Computed values

Task: estimate the r2SCAN+rVV10 with HSE06 band edges result for P-4m2 CdZnTe2(100) [zincblende (110)] on Fm-3m CaF2(110).
Answer: valence offset (film less substrate) 4.62 eV and conduction offset (film less substrate) -3.34 eV